Relaxed structures from a DFT study of a neutral As atom on Si's site in clean Si(001)-2×1, with its top layer of Ge

They can include metastable forms and reference structures, such as a clean host or a free molecule. Learned potentials proposed many of the starting structures, and made any amorphous part.

A slab (AsGe16H32Si207, net moment 1 μB), relaxed in r2SCAN+rVV10 with the first 64 atoms held:
256
Lattice="15.3748 0 0 0 15.3748 0 0 0 32.5" pbc="T T F"
H 1.133 1.922 6
H 2.711 1.922 6
H 4.977 1.922 6
H 6.554 1.922 6
H 8.82 1.922 6
H 10.398 1.922 6
H 12.664 1.922 6
H 14.242 1.922 6
H 1.133 5.766 6
H 2.711 5.766 6
H 4.977 5.766 6
H 6.554 5.766 6
H 8.82 5.766 6
H 10.398 5.766 6
H 12.664 5.766 6
H 14.242 5.766 6
H 1.133 9.609 6
H 2.711 9.609 6
H 4.977 9.609 6
H 6.554 9.609 6
H 8.82 9.609 6
H 10.398 9.609 6
H 12.664 9.609 6
H 14.242 9.609 6
H 1.133 13.453 6
H 2.711 13.453 6
H 4.977 13.453 6
H 6.554 13.453 6
H 8.82 13.453 6
H 10.398 13.453 6
H 12.664 13.453 6
H 14.242 13.453 6
Si 0 1.922 6.968
Si 3.844 1.922 6.968
Si 7.687 1.922 6.968
Si 11.531 1.922 6.968
Si 0 5.766 6.968
Si 3.844 5.766 6.968
Si 7.687 5.766 6.968
Si 11.531 5.766 6.968
Si 0 9.609 6.968
Si 3.844 9.609 6.968
Si 7.687 9.609 6.968
Si 11.531 9.609 6.968
Si 0 13.453 6.968
Si 3.844 13.453 6.968
Si 7.687 13.453 6.968
Si 11.531 13.453 6.968
Si 0 0 8.327
Si 3.844 0 8.327
Si 7.687 0 8.327
Si 11.531 0 8.327
Si 0 3.844 8.327
Si 3.844 3.844 8.327
Si 7.687 3.844 8.327
Si 11.531 3.844 8.327
Si 0 7.687 8.327
Si 3.844 7.687 8.327
Si 7.687 7.687 8.327
Si 11.531 7.687 8.327
Si 0 11.531 8.327
Si 3.844 11.531 8.327
Si 7.687 11.531 8.327
Si 11.531 11.531 8.327
Si 1.922 0 9.681
Si 5.766 0 9.687
Si 9.609 0 9.681
Si 13.453 0 9.687
Si 1.922 3.844 9.681
Si 5.765 3.844 9.687
Si 9.609 3.844 9.682
Si 13.453 3.844 9.687
Si 1.922 7.688 9.681
Si 5.766 7.688 9.687
Si 9.609 7.688 9.681
Si 13.453 7.688 9.687
Si 1.922 11.531 9.681
Si 5.765 11.531 9.687
Si 9.609 11.531 9.681
Si 13.453 11.531 9.687
Si 1.922 1.922 11.037
Si 5.766 1.922 11.048
Si 9.61 1.922 11.037
Si 13.453 1.922 11.048
Si 1.922 5.766 11.037
Si 5.765 5.766 11.048
Si 9.609 5.766 11.037
Si 13.453 5.766 11.048
Si 1.922 9.609 11.037
Si 5.765 9.609 11.048
Si 9.609 9.609 11.038
Si 13.453 9.609 11.048
Si 1.922 13.452 11.037
Si 5.766 13.453 11.048
Si 9.609 13.453 11.037
Si 13.453 13.453 11.049
Si 0.007 1.922 12.401
Si 3.838 1.922 12.401
Si 7.694 1.921 12.401
Si 11.525 1.922 12.401
Si 0.006 5.766 12.401
Si 3.837 5.766 12.401
Si 7.694 5.766 12.401
Si 11.525 5.766 12.402
Si 0.006 9.609 12.401
Si 3.837 9.61 12.401
Si 7.694 9.61 12.401
Si 11.525 9.61 12.402
Si 0.008 13.452 12.402
Si 3.837 13.452 12.401
Si 7.694 13.452 12.402
Si 11.524 13.453 12.402
Si 0.009 0 13.759
Si 3.832 0 13.76
Si 7.695 -0.001 13.761
Si 11.519 0 13.761
Si 0.011 3.844 13.759
Si 3.836 3.844 13.759
Si 7.702 3.843 13.759
Si 11.525 3.844 13.76
Si 0.005 7.688 13.76
Si 3.83 7.688 13.76
Si 7.694 7.688 13.76
Si 11.518 7.688 13.76
Si 0.012 11.53 13.761
Si 3.836 11.531 13.762
Si 7.701 11.531 13.761
Si 11.524 11.531 13.762
Si 1.92 -0.001 15.14
Si 9.605 -0.001 15.141
Si 1.924 3.843 15.139
Si 5.77 3.843 15.095
Si 9.614 3.843 15.139
Si 13.457 3.844 15.1
Si 1.917 7.689 15.139
Si 5.761 7.69 15.098
Si 9.605 7.689 15.14
Si 13.449 7.689 15.099
Si 1.925 11.531 15.142
Si 5.769 11.532 15.099
Si 9.612 11.53 15.142
Si 13.456 11.532 15.101
Si 5.762 15.372 15.099
Si 13.452 15.373 15.096
Si 5.768 1.922 16.447
Si 13.455 1.919 16.446
Si 5.766 5.765 16.444
Si 13.45 5.767 16.449
Si 1.921 1.922 16.507
Si 9.613 1.922 16.507
Si 1.915 5.766 16.505
Si 9.614 5.766 16.506
Si 1.917 9.608 16.51
Si 5.766 9.61 16.451
Si 9.609 9.608 16.511
Si 13.448 9.61 16.451
Si 1.92 13.453 16.509
Si 5.767 13.451 16.452
Si 9.612 13.453 16.509
Si 13.455 13.455 16.45
Si 3.877 1.916 17.834
Si 7.658 1.918 17.836
Si 11.566 1.917 17.834
Si 15.345 1.919 17.838
Si 3.872 5.767 17.827
Si 7.658 5.765 17.83
Si 11.561 5.77 17.841
Si 15.341 5.766 17.84
Si 3.873 9.615 17.837
Si 7.655 9.615 17.842
Si 11.559 9.61 17.844
Si 15.339 9.613 17.838
Si 7.66 13.448 17.839
Si 3.872 13.45 17.837
Si 11.565 13.453 17.838
Si 15.345 13.453 17.842
Si 11.598 -0.001 19.199
Si 15.344 0.001 19.202
Si 3.86 3.848 19.186
Si 7.651 3.847 19.192
Si 11.567 3.84 19.186
Si 15.303 3.841 19.195
Si 3.891 7.684 19.19
Si 7.677 7.682 19.192
Si 11.59 7.69 19.206
Si 15.328 7.691 19.194
Si 3.87 11.532 19.203
Si 7.632 11.532 19.208
Si 11.557 11.535 19.198
Si 15.302 11.532 19.203
Si 3.908 15.372 19.197
Si 7.666 15.372 19.193
Si 1.945 -0.001 20.463
Si 1.895 3.836 20.457
Si 9.61 3.844 20.465
Si 1.927 7.7 20.451
Si 9.63 7.698 20.481
Si 1.894 11.533 20.464
Si 9.596 11.524 20.477
Si 9.634 15.371 20.461
Si 5.747 3.795 20.61
Si 13.426 3.846 20.649
Si 5.788 7.74 20.615
Si 5.743 11.526 20.646
Si 5.793 15.369 20.636
Si 13.475 0.001 20.656
Si 13.468 7.69 20.659
Si 13.423 11.529 20.653
Si 1.921 1.921 21.807
Si 9.615 1.919 21.794
Si 1.901 5.772 21.769
Si 9.594 5.764 21.791
Si 1.91 9.61 21.806
Si 9.582 9.612 21.826
Si 1.919 13.454 21.807
Si 9.61 13.455 21.805
Si 5.776 1.907 22.047
Si 13.441 1.927 22.046
As 5.784 5.765 22.043
Si 13.427 5.763 22.046
Si 5.771 13.452 22.04
Si 13.439 13.451 22.045
Si 5.781 9.619 22.068
Si 13.424 9.612 22.054
Si 3.773 1.772 23.304
Si 11.44 1.794 23.316
Si 7.779 2.044 23.295
Si 0.075 2.05 23.305
Si 0.073 5.648 23.29
Si 7.848 5.689 23.346
Si 3.704 5.899 23.306
Si 11.42 5.909 23.316
Si 3.762 9.477 23.293
Si 11.423 9.459 23.325
Si 0.063 9.741 23.304
Si 7.781 9.692 23.322
Si 0.07 13.325 23.304
Si 7.767 13.316 23.307
Si 3.769 13.574 23.3
Si 11.441 13.571 23.316
Ge 2.912 3.816 24.108
Ge 10.558 3.851 24.099
Ge 0.934 7.694 24.118
Ge 2.905 11.526 24.113
Ge 10.563 11.518 24.112
Ge 0.935 15.373 24.116
Ge 8.627 15.365 24.11
Ge 8.44 7.706 24.46
Ge 8.176 3.835 24.908
Ge 0.537 3.854 24.905
Ge 3.333 7.7 24.927
Ge 10.952 7.68 24.948
Ge 0.528 11.532 24.912
Ge 8.192 11.519 24.903
Ge 3.317 15.361 24.918
Ge 10.999 15.371 24.922

A slab (AsGe16H32Si207, net moment 1 μB), relaxed in r2SCAN+rVV10 with the first 64 atoms held:
256
Lattice="15.3748 0 0 0 15.3748 0 0 0 32.5" pbc="T T F"
H 1.133 1.922 6
H 2.711 1.922 6
H 4.977 1.922 6
H 6.554 1.922 6
H 8.82 1.922 6
H 10.398 1.922 6
H 12.664 1.922 6
H 14.242 1.922 6
H 1.133 5.766 6
H 2.711 5.766 6
H 4.977 5.766 6
H 6.554 5.766 6
H 8.82 5.766 6
H 10.398 5.766 6
H 12.664 5.766 6
H 14.242 5.766 6
H 1.133 9.609 6
H 2.711 9.609 6
H 4.977 9.609 6
H 6.554 9.609 6
H 8.82 9.609 6
H 10.398 9.609 6
H 12.664 9.609 6
H 14.242 9.609 6
H 1.133 13.453 6
H 2.711 13.453 6
H 4.977 13.453 6
H 6.554 13.453 6
H 8.82 13.453 6
H 10.398 13.453 6
H 12.664 13.453 6
H 14.242 13.453 6
Si 0 1.922 6.968
Si 3.844 1.922 6.968
Si 7.687 1.922 6.968
Si 11.531 1.922 6.968
Si 0 5.766 6.968
Si 3.844 5.766 6.968
Si 7.687 5.766 6.968
Si 11.531 5.766 6.968
Si 0 9.609 6.968
Si 3.844 9.609 6.968
Si 7.687 9.609 6.968
Si 11.531 9.609 6.968
Si 0 13.453 6.968
Si 3.844 13.453 6.968
Si 7.687 13.453 6.968
Si 11.531 13.453 6.968
Si 0 0 8.327
Si 3.844 0 8.327
Si 7.687 0 8.327
Si 11.531 0 8.327
Si 0 3.844 8.327
Si 3.844 3.844 8.327
Si 7.687 3.844 8.327
Si 11.531 3.844 8.327
Si 0 7.687 8.327
Si 3.844 7.687 8.327
Si 7.687 7.687 8.327
Si 11.531 7.687 8.327
Si 0 11.531 8.327
Si 3.844 11.531 8.327
Si 7.687 11.531 8.327
Si 11.531 11.531 8.327
Si 1.922 0 9.682
Si 5.766 0 9.687
Si 9.61 0 9.681
Si 13.453 0 9.688
Si 1.922 3.844 9.681
Si 5.765 3.844 9.687
Si 9.609 3.844 9.681
Si 13.453 3.844 9.687
Si 1.922 7.687 9.681
Si 5.766 7.687 9.687
Si 9.61 7.687 9.681
Si 13.453 7.687 9.687
Si 1.922 11.531 9.681
Si 5.765 11.531 9.687
Si 9.609 11.531 9.681
Si 13.453 11.531 9.687
Si 1.921 1.923 11.037
Si 5.766 1.922 11.048
Si 9.61 1.922 11.037
Si 13.453 1.923 11.049
Si 1.921 5.765 11.037
Si 5.766 5.766 11.047
Si 9.61 5.766 11.037
Si 13.453 5.766 11.048
Si 1.921 9.609 11.037
Si 5.766 9.609 11.047
Si 9.61 9.609 11.037
Si 13.452 9.609 11.048
Si 1.921 13.452 11.037
Si 5.766 13.453 11.048
Si 9.61 13.453 11.037
Si 13.453 13.452 11.049
Si 0.007 1.923 12.402
Si 3.837 1.922 12.4
Si 7.694 1.921 12.401
Si 11.525 1.923 12.403
Si 0.006 5.765 12.401
Si 3.837 5.765 12.4
Si 7.694 5.765 12.4
Si 11.525 5.766 12.402
Si 0.006 9.609 12.401
Si 3.837 9.61 12.4
Si 7.694 9.61 12.4
Si 11.525 9.61 12.402
Si 0.007 13.451 12.402
Si 3.837 13.453 12.4
Si 7.694 13.453 12.401
Si 11.524 13.452 12.403
Si 0.007 0 13.758
Si 3.831 0 13.759
Si 7.695 0 13.76
Si 11.519 0 13.761
Si 0.011 3.845 13.762
Si 3.836 3.844 13.76
Si 7.702 3.843 13.759
Si 11.524 3.845 13.763
Si 0.005 7.687 13.76
Si 3.829 7.688 13.758
Si 7.695 7.687 13.758
Si 11.519 7.688 13.761
Si 0.011 11.529 13.762
Si 3.835 11.532 13.76
Si 7.702 11.531 13.759
Si 11.524 11.53 13.763
Si 1.919 0 15.137
Si 5.762 0 15.098
Si 9.606 0 15.139
Si 13.452 0 15.097
Si 1.925 3.843 15.141
Si 5.77 3.839 15.095
Si 9.612 3.843 15.142
Si 13.456 3.844 15.103
Si 1.918 7.687 15.139
Si 5.761 7.688 15.094
Si 9.605 7.687 15.14
Si 13.449 7.687 15.101
Si 1.925 11.532 15.141
Si 5.769 11.536 15.095
Si 9.612 11.532 15.143
Si 13.456 11.531 15.103
Si 13.455 1.919 16.45
Si 5.766 5.764 16.441
Si 5.766 9.611 16.441
Si 5.767 13.454 16.45
Si 13.454 13.455 16.45
Si 1.92 1.92 16.507
Si 5.767 1.921 16.45
Si 9.612 1.921 16.508
Si 1.914 5.768 16.508
Si 9.613 5.768 16.51
Si 13.449 5.766 16.453
Si 1.914 9.607 16.508
Si 9.613 9.606 16.51
Si 13.449 9.608 16.453
Si 1.92 13.455 16.507
Si 9.612 13.454 16.508
Si 3.872 1.918 17.834
Si 7.66 1.92 17.836
Si 11.564 1.918 17.837
Si 15.346 1.919 17.839
Si 3.877 5.746 17.83
Si 7.651 5.747 17.835
Si 11.56 5.766 17.846
Si 15.34 5.762 17.842
Si 3.877 9.628 17.83
Si 7.651 9.629 17.834
Si 11.559 9.608 17.846
Si 15.34 9.612 17.843
Si 3.873 13.457 17.834
Si 7.66 13.455 17.836
Si 11.564 13.456 17.838
Si 15.345 13.454 17.84
Si 3.908 0 19.198
Si 7.666 0.001 19.195
Si 11.597 0 19.201
Si 15.346 -0.001 19.202
Si 3.866 3.835 19.2
Si 7.638 3.835 19.206
Si 11.561 3.837 19.194
Si 15.306 3.839 19.2
Si 3.852 7.687 19.159
Si 7.709 7.688 19.161
Si 11.584 7.687 19.209
Si 15.333 7.686 19.195
Si 3.866 11.541 19.199
Si 7.637 11.54 19.206
Si 11.561 11.536 19.195
Si 15.306 11.534 19.201
Si 1.945 -0.001 20.464
Si 9.633 0.001 20.465
Si 1.896 3.84 20.465
Si 9.602 3.845 20.473
Si 1.923 7.687 20.477
Si 9.628 7.689 20.503
Si 1.896 11.536 20.465
Si 9.601 11.533 20.472
Si 5.793 0.001 20.638
Si 5.744 3.835 20.636
Si 13.426 3.843 20.649
As 5.784 7.689 20.645
Si 5.743 11.542 20.636
Si 13.426 11.531 20.65
Si 13.477 0 20.655
Si 13.469 7.688 20.661
Si 1.922 1.92 21.806
Si 9.614 1.92 21.805
Si 1.908 5.761 21.805
Si 9.587 5.757 21.818
Si 1.909 9.615 21.802
Si 9.588 9.622 21.818
Si 1.924 13.454 21.809
Si 9.615 13.457 21.803
Si 5.772 1.917 22.041
Si 13.446 1.923 22.045
Si 13.433 5.758 22.046
Si 13.433 9.615 22.046
Si 5.773 13.46 22.04
Si 13.447 13.451 22.045
Si 5.769 5.712 22.087
Si 5.769 9.665 22.087
Si 3.771 1.79 23.301
Si 11.447 1.793 23.316
Si 0.078 2.048 23.304
Si 7.771 2.05 23.301
Si 0.065 5.637 23.302
Si 7.783 5.675 23.315
Si 3.745 5.91 23.301
Si 11.43 5.896 23.312
Si 3.744 9.468 23.3
Si 11.431 9.473 23.314
Si 0.067 9.733 23.3
Si 7.783 9.702 23.317
Si 0.078 13.322 23.305
Si 7.772 13.326 23.299
Si 3.773 13.588 23.303
Si 11.446 13.574 23.313
Ge 8.63 0.001 24.108
Ge 2.913 3.841 24.104
Ge 10.571 3.844 24.111
Ge 0.917 7.684 24.127
Ge 2.916 11.537 24.107
Ge 10.57 11.525 24.111
Ge 0.937 15.372 24.116
Ge 8.512 7.688 24.335
Ge 3.317 0.002 24.916
Ge 0.538 3.845 24.909
Ge 8.194 3.847 24.9
Ge 3.303 7.689 24.93
Ge 10.971 7.684 24.928
Ge 0.54 11.524 24.909
Ge 8.192 11.53 24.903
Ge 11.001 15.371 24.92

A slab (AsGe16H32Si207, net moment 1 μB), relaxed in r2SCAN+rVV10 with the first 64 atoms held:
256
Lattice="15.3748 0 0 0 15.3748 0 0 0 32.5" pbc="T T F"
H 1.133 1.922 6
H 2.711 1.922 6
H 4.977 1.922 6
H 6.554 1.922 6
H 8.82 1.922 6
H 10.398 1.922 6
H 12.664 1.922 6
H 14.242 1.922 6
H 1.133 5.766 6
H 2.711 5.766 6
H 4.977 5.766 6
H 6.554 5.766 6
H 8.82 5.766 6
H 10.398 5.766 6
H 12.664 5.766 6
H 14.242 5.766 6
H 1.133 9.609 6
H 2.711 9.609 6
H 4.977 9.609 6
H 6.554 9.609 6
H 8.82 9.609 6
H 10.398 9.609 6
H 12.664 9.609 6
H 14.242 9.609 6
H 1.133 13.453 6
H 2.711 13.453 6
H 4.977 13.453 6
H 6.554 13.453 6
H 8.82 13.453 6
H 10.398 13.453 6
H 12.664 13.453 6
H 14.242 13.453 6
Si 0 1.922 6.968
Si 3.844 1.922 6.968
Si 7.687 1.922 6.968
Si 11.531 1.922 6.968
Si 0 5.766 6.968
Si 3.844 5.766 6.968
Si 7.687 5.766 6.968
Si 11.531 5.766 6.968
Si 0 9.609 6.968
Si 3.844 9.609 6.968
Si 7.687 9.609 6.968
Si 11.531 9.609 6.968
Si 0 13.453 6.968
Si 3.844 13.453 6.968
Si 7.687 13.453 6.968
Si 11.531 13.453 6.968
Si 0 0 8.327
Si 3.844 0 8.327
Si 7.687 0 8.327
Si 11.531 0 8.327
Si 0 3.844 8.327
Si 3.844 3.844 8.327
Si 7.687 3.844 8.327
Si 11.531 3.844 8.327
Si 0 7.687 8.327
Si 3.844 7.687 8.327
Si 7.687 7.687 8.327
Si 11.531 7.687 8.327
Si 0 11.531 8.327
Si 3.844 11.531 8.327
Si 7.687 11.531 8.327
Si 11.531 11.531 8.327
Si 1.922 0 9.683
Si 5.766 0 9.687
Si 9.609 0 9.682
Si 13.453 0 9.687
Si 1.922 3.844 9.682
Si 5.765 3.844 9.687
Si 9.609 3.844 9.681
Si 13.453 3.844 9.687
Si 1.922 7.687 9.681
Si 5.766 7.687 9.687
Si 9.609 7.687 9.681
Si 13.453 7.687 9.687
Si 1.922 11.531 9.682
Si 5.765 11.531 9.687
Si 9.609 11.531 9.681
Si 13.453 11.531 9.687
Si 1.922 1.923 11.039
Si 5.765 1.922 11.048
Si 9.609 1.922 11.038
Si 13.453 1.922 11.048
Si 1.922 5.766 11.038
Si 5.765 5.766 11.047
Si 9.609 5.766 11.037
Si 13.453 5.766 11.047
Si 1.922 9.609 11.038
Si 5.765 9.609 11.047
Si 9.609 9.609 11.037
Si 13.453 9.609 11.047
Si 1.922 13.452 11.039
Si 5.765 13.453 11.048
Si 9.609 13.453 11.038
Si 13.453 13.453 11.048
Si 0.006 1.923 12.402
Si 3.838 1.923 12.402
Si 7.693 1.921 12.401
Si 11.525 1.922 12.401
Si 0.006 5.766 12.401
Si 3.838 5.766 12.402
Si 7.693 5.765 12.4
Si 11.525 5.765 12.4
Si 0.006 9.608 12.401
Si 3.838 9.609 12.402
Si 7.693 9.609 12.4
Si 11.525 9.61 12.4
Si 0.006 13.452 12.402
Si 3.838 13.453 12.402
Si 7.693 13.453 12.401
Si 11.525 13.453 12.401
Si 0.008 0 13.759
Si 3.832 0 13.761
Si 7.693 0 13.761
Si 11.519 0 13.76
Si 0.012 3.845 13.761
Si 3.837 3.845 13.762
Si 7.699 3.844 13.759
Si 11.525 3.844 13.76
Si 0.007 7.687 13.761
Si 3.83 7.688 13.762
Si 7.692 7.687 13.759
Si 11.519 7.688 13.758
Si 0.012 11.528 13.761
Si 3.837 11.53 13.762
Si 7.699 11.53 13.759
Si 11.525 11.531 13.76
Si 1.919 0 15.139
Si 5.762 0 15.101
Si 9.605 0 15.139
Si 13.451 0 15.097
Si 1.925 3.844 15.14
Si 5.77 3.843 15.101
Si 9.613 3.84 15.137
Si 13.456 3.845 15.101
Si 1.917 7.687 15.141
Si 5.762 7.687 15.102
Si 9.605 7.687 15.135
Si 13.448 7.687 15.099
Si 1.925 11.531 15.14
Si 5.77 11.531 15.101
Si 9.613 11.535 15.137
Si 13.456 11.53 15.101
Si 13.457 1.921 16.448
Si 13.457 13.453 16.447
Si 1.923 1.922 16.506
Si 5.766 1.922 16.452
Si 9.61 1.921 16.507
Si 1.92 5.765 16.508
Si 5.761 5.766 16.453
Si 9.607 5.765 16.501
Si 13.453 5.769 16.453
Si 1.92 9.61 16.508
Si 5.761 9.609 16.454
Si 9.607 9.609 16.501
Si 13.454 9.606 16.453
Si 1.923 13.453 16.506
Si 5.766 13.452 16.451
Si 9.61 13.454 16.507
Si 3.873 1.922 17.838
Si 7.659 1.923 17.838
Si 11.564 1.919 17.832
Si 15.348 1.921 17.837
Si 7.661 5.748 17.837
Si 3.869 5.763 17.841
Si 11.553 5.751 17.837
Si 15.344 5.763 17.841
Si 3.869 9.611 17.841
Si 7.661 9.627 17.837
Si 11.553 9.623 17.837
Si 15.344 9.612 17.842
Si 3.873 13.453 17.838
Si 7.659 13.453 17.838
Si 11.565 13.455 17.831
Si 15.348 13.453 17.837
Si 3.911 0 19.196
Si 7.666 0 19.194
Si 11.606 -0.001 19.191
Si 15.352 0 19.196
Si 3.871 3.842 19.2
Si 7.624 3.836 19.211
Si 11.561 3.834 19.199
Si 15.308 3.84 19.2
Si 3.903 7.687 19.195
Si 7.61 7.687 19.167
Si 11.628 7.687 19.176
Si 15.34 7.687 19.195
Si 3.871 11.533 19.2
Si 7.624 11.539 19.211
Si 11.561 11.541 19.198
Si 15.309 11.535 19.199
Si 9.643 -0.001 20.448
Si 1.948 0 20.461
Si 1.898 3.844 20.464
Si 9.594 3.836 20.468
Si 1.937 7.687 20.466
As 9.615 7.686 20.478
Si 1.898 11.532 20.464
Si 9.594 11.538 20.467
Si 5.793 0.001 20.641
Si 13.482 0 20.645
Si 13.428 3.841 20.649
Si 13.429 11.534 20.648
Si 5.738 3.844 20.655
Si 5.774 7.688 20.665
Si 13.478 7.688 20.668
Si 5.739 11.531 20.654
Si 1.923 1.921 21.802
Si 9.621 1.908 21.804
Si 1.913 5.765 21.807
Si 1.913 9.61 21.804
Si 1.923 13.454 21.804
Si 9.621 13.465 21.804
Si 9.585 5.714 21.868
Si 9.586 9.659 21.864
Si 5.766 1.917 22.037
Si 13.449 1.918 22.041
Si 13.436 5.756 22.045
Si 5.762 9.613 22.05
Si 13.436 9.619 22.044
Si 5.766 13.458 22.037
Si 13.449 13.457 22.042
Si 5.761 5.763 22.05
Si 3.766 1.795 23.304
Si 11.454 1.781 23.314
Si 0.078 2.047 23.301
Si 7.771 2.034 23.291
Si 0.067 5.635 23.304
Si 7.755 5.72 23.314
Si 3.757 5.901 23.306
Si 11.444 5.915 23.32
Si 3.756 9.478 23.303
Si 11.444 9.461 23.318
Si 0.068 9.735 23.301
Si 7.757 9.654 23.313
Si 0.077 13.323 23.302
Si 7.771 13.338 23.291
Si 3.768 13.585 23.306
Si 11.455 13.595 23.314
Ge 8.636 -0.001 24.125
Ge 2.904 3.846 24.113
Ge 10.589 3.843 24.079
Ge 0.923 7.685 24.121
Ge 2.904 11.533 24.112
Ge 10.588 11.534 24.079
Ge 0.938 15.373 24.114
Ge 8.488 7.687 24.419
Ge 8.233 3.861 24.826
Ge 8.232 11.511 24.828
Ge 3.316 0.003 24.916
Ge 11.013 0.001 24.938
Ge 0.525 3.841 24.912
Ge 3.304 7.69 24.921
Ge 0.525 11.528 24.911
Ge 10.976 7.689 24.951
